Computed values

PBEsol ΔSCF on r2SCAN+rVV10 geometries gives a Hf atom (in Cl2HHfSe; bonded to 2 Cl and Se, and to 2 O of the surface) of the adsorbed product of the step O-HfCl3* + H2Se → O-HfCl2(SeH)* + HCl (earlier: HfCl4 binds at O-H and loses Cl as HCl) on α-cristobalite SiO2 (101) with silanol number αOH = 4.9 nm⁻² (single silanols) (adsorbed at an areal density of 0.61/nm²) (remark: not checked against measurements; the product may have lower forms; less sure for a transition metal in a compound) an EB(Hf 4f7/2) − EB(Hf 4f7/2 of Hf bonded to 4 Cl in gas-phase HfCl4) of -1.34 eV. r²SCAN predicts that La_Dy in cubic Dy2O3 (substitutional site 8a, coordination number 6 with O ligands, mean bond length at the site 2.28 Å) has a Bader charge on La for defect charge state q = 0 of 2.10 e and a Bader charge on La for defect charge state q = -1 of 1.74 e. optB88-vdW//r2SCAN+rVV10 predicts that the reaction OH* + BuSH → SBu* + H2O (BuSH = butanethiol) on amorphous RuO2 film on Ru(0001) bearing 3.8 OH/nm² (model of the native oxide on Ru) (supercell area of 1.57 nm²) (remark: r2SCAN+rVV10 missed its lab check on barriers; its electronic state is in doubt; one patch of a glass that a learned potential made) has a reaction barrier from the adsorbed state of 0.92 eV and an ETS − E(separated reactants) of -0.73 eV. r²SCAN predicts that the lithium tantalum oxide LiTaO3 in R3c (structure type LiNbO3, uniaxial strain ⊥ (11-20), laterally clamped) has a true tensile stress at 1.2% strain of 2.83 GPa, a true tensile stress at 3% strain of 6.64 GPa, a true tensile stress at 6% strain of 11.7 GPa, a true tensile stress at 7.5% strain of 12.8 GPa, a true tensile stress at 8.1% strain of 12.9 GPa and a true tensile stress at 9% strain of 12.7 GPa. r2SCAN+rVV10 on rescaled r2SCAN geometries gives the Cl–vacancy complex in Ta in Im-3m (Cl in 5-fold Ta coordination) (remark: not checked against measurements) an Eb of interstitial Cl to the vacancy (no ZPE, Eb > 0 for attraction) of 3.13 eV and a vacancy trap binding energy for the chlorine interstitial (attraction positive, r2SCAN ZPVE included) of 3.15 eV. ωB97M-V/SMD//B3LYP-D4 with no outer waters predicts that the aqueous conversion of [MoF(OH)4(H2O)]⁻ (distorted octahedral, triplet) to [MoOF(OH)2(H2O)]⁻ (trigonal bipyramidal, singlet) (equation balanced using liquid H2O) (remark: not checked against measurements) has a standard Gibbs free energy change at 25 °C of 20.1 kJ/mol. scalar-relativistic ωB97M-V gives the isolated neutral Cl–Hf diatomic system (lowest electronic state found, head-on collision, vs. center-of-mass energy) (remark: not checked against measurements; lacks spin-orbit coupling, which matters here) an apsis of the collision at 1 eV of 1.728 Å, an apsis of the collision at 3 eV of 1.672 Å, an apsis of the collision at 10 eV of 1.537 Å, an apsis of the collision at 30 eV of 1.335 Å and an apsis of the collision at 100 eV of 1.061 Å. optB88-vdW//rev-vdW-DF2 predicts that the reaction Al(N(CH3)2)3* + TiCpCl3* → Al(N(CH3)2)3Cl* + TiCpCl2* on Al-terminated γ-TiAl(110) (remark: this method puts whole depositions too far uphill) has a ΔEr (each adsorbed species calculated separately) of -0.95 eV.